Calculated properties

the gas-phase dissociative ionization e⁻ + CrF2 → CrF + F⁺ + 2 e⁻ by ωB97M-V//ωB97X-D3(BJ) (remark: not checked against measurements) => thermodynamic threshold energy at 0 K 22.56 eV
(2×2)-O/Ru(0001) (0.25 ML, hcp hollow), C atom (in C4F5; bonded to F and 2 C, and to Ru of the surface; one of 2 alike) of reacted hexafluorobutadiene (split into F (on Ru) and C4F5 (on O and Ru)), coverage 0.99 × 10¹⁴ cm⁻² by RPBE ΔSCF on r2SCAN+rVV10 geometries (remark: its lab check passed, but had no case like this; other products may be lower) => C 1s core-level binding energy (CLBE, Fermi-level reference, aligned to one measured peak) 285.38 eV
InGaZnO4 (space group P2/m), Ga on Zn's site next to a vacancy of Zn, Ga and Zn ordered in rows, charge 0, spin 1/2, about Cs symmetry, nucleus: Ga with 5 O at 1.88 to 2.05 Å, part of the defect, 4.85 Å from the atom with the most spin by hybrid DFT (HSE06) (remark: this charge is never the stable one; the isotropic part lacks core polarization) => gallium-69 contact hyperfine constant -1.97 MHz, ⁶⁹Ga anisotropic hyperfine parameter b (A∥ = a + 2b) 0.18 MHz
rutile-structured TiO2 with Ti-site co-substitution of 2 Ga and 2 Sb per 8-f.u. supercell, lowest arrangement found, stress-free, space group Cmmm, the ideal rutile cell's axes a ≤ b by r2SCAN+rVV10 (remark: this method missed its lab check; undoped rutile TiO2 comes out much too soft) => frequency of the soft mode polarized along a 166 cm^-1, frequency of the soft mode polarized along b 166 cm^-1, soft-mode frequency ωs in the c direction 118 cm^-1, relative weight of the soft mode in the phonon part of the permittivity (E ∥ a) 0.11, soft-mode fraction of the ionic dielectric constant along b 0.11, relative contribution of the soft mode to the lattice dielectric constant along c 0.70
non-crystalline In–Ga–Zn oxide with [In]:[Ga]:[Zn] = 5:1:3, In atom (bonded to 5 O; 4.00 Å from the defect) at an O vacancy holding one H (charge +1; as H on metal; the missing O was bonded to 2 In and 2 Zn; nearest metals Zn at 1.7 Å, In at 2.5 Å, In at 2.7 Å, Zn at 2.8 Å and Ga at 3.1 Å) by DFT (r2SCAN) (remark: such values missed their lab check, which had only other elements; a learned potential made the glass; includes a lasting rearrangement of the glass) => C_Q(¹¹⁵In) 119 MHz, quadrupolar asymmetry 0.75
GaN (gallium(III) nitride), Pd_Ga, spin-polarized, total moment 2 μB at charge state -1 and 1 μB at charge state -2 by hybrid DFT (HSE06) => generalized coordinate change ΔQ, charge states -1/-2 1.53 amu^½ Å, ΔR_max between charge states -1 and -2 0.14 angstrom
Co replacing Mo at the (112)[1-10] STGB in C11b MoSi2, areal solute density 1/0.82 nm⁻² by DFT (PBEsol) (remark: not checked against measurements) => ΔW_sep per solute atom (Rice-Wang), solute at the most stable site of either fracture surface, negative for embrittlement -1.46 eV
beta-silicon nitride, C_Si-C_N associate, charge -1, on the N site with 3 Si at 1.73 to 1.74 Å, atom: C with 1 C at 1.37 Å and 2 N at 1.46 Å, part of the defect by r2SCAN ΔSCF (remark: such values missed their lab check) => C 1s XPS chemical shift vs. C on the Si site (q = 0) -2.77 eV, initial-state component of the C 1s XPS chemical shift, referenced to carbon substituting for silicon in the 0 charge state -2.57 eV, core-hole screening contribution to the C 1s binding-energy shift with respect to substitutional C_Si with charge 0 -0.20 eV
gas-phase reaction SiMe4 + H2S → SiMe3(SH) + CH4 by transition-state theory on CCSD(T)//PBE0-D3(BJ) (remark: not checked against measurements; the barrier from the reactants' complex may be much higher) => log10(k_obs/s⁻¹) under pseudo-first-order conditions, 100 Pa co-reactant, 200 °C -21.9, log10(k_obs/s⁻¹) under pseudo-first-order conditions, 100 Pa co-reactant, 300 °C -17.5, log10(k_obs/s⁻¹) under pseudo-first-order conditions, 100 Pa co-reactant, 400 °C -14.4
gas-phase reaction BCl3(PH3) → BCl3 + PH3 by ωB97M-V//PBE0-D3(BJ) in PySCF (remark: this method missed its lab check) => bond strength as the dissociation enthalpy at T = 298 K 20.4 kJ/mol
Au/1H-WS2 free-standing monolayer with two adjacent top-face S monovacancies (one Au atom) by HSE06+rVV10 on r2SCAN+rVV10 geometries (remark: not checked against measurements) => out-of-plane diffusion barrier across the sheet from the top side, from the landing site 5.75 eV, energy barrier for penetration through the sheet from below, measured from the landing site 3.44 eV
the gas-phase reaction SiF3(OSiH3) → SiF3 + OSiH3 by ωB97M(2)//PBE0-D3(BJ) (remark: not checked against measurements) => bond strength as the dissociation enthalpy at T = 298 K 599.4 kJ/mol
SiCl2* → SiCl* + Cl* on the Si/Ti-terminated C54-TiSi2(131) surface (lattice parameters a < b < c) by r2SCAN+rVV10//rev-vdW-DF2 (remark: the same calculation in rev-vdW-DF2 missed its lab check) => transition-state energy relative to the adsorbed reactant 0.02 eV, transition-state energy referenced to the vapour-phase reactant -3.84 eV
a Si dangling bond (backed by two C and one N) near the interface of nitrided SiO2 on 4H-SiC(11-20), 0.6 Å into the 4H-SiC from interface 1, total charge 0, reaction: Si-H → bare Si + H on a nearby anion by hybrid DFT (HSE06) (remark: one path at one site in one model; this method missed its lab check) => ETS − EIS 2.89 eV
amorphous Al2O3 film surface with an areal OH density of 7.2/nm², reaction O-H* + Hf(NMe2)4 → O-Hf(NMe2)3* + HNMe2 (Hf(NMe2)4 = tetrakis(dimethylamido)hafnium) at a full inhibitor layer of ethanol (bound by EtOH + OH* → C2H5O* + H2O; 5.4 per nm²), less one molecule per cell,, 1.11 nm² slab cell, gas phase at 10 Pa by transition-state theory on rev-vdW-DF2//r2SCAN+rVV10 (remark: not checked against measurements; from a constrained structure, not a true saddle; one patch of a glass that a learned potential made; the slab has a lower form; with estimated vibrations) => log₁₀ of the net reaction rate per surface site (s⁻¹) at 150 °C, side reactions ignored -15.0, log₁₀ of the net reaction rate per surface site (s⁻¹) at 250 °C, side reactions ignored -13.1, log₁₀ of the net reaction rate per surface site (s⁻¹) at 350 °C, side reactions ignored -11.9
gas-phase reaction Mg(OiPr)2 → MgH(OiPr) + Me2CO by ωB97M-V//PBE0-D3(BJ) (remark: not checked against measurements) => 298 K reaction enthalpy 149.2 kJ/mol, free energy change ΔG for the reaction at 298 K, 1 bar 99 kJ/mol, free energy change ΔG for the reaction at 500 K, 1 bar 63 kJ/mol, free energy change ΔG for the reaction at 700 K, 1 bar 27 kJ/mol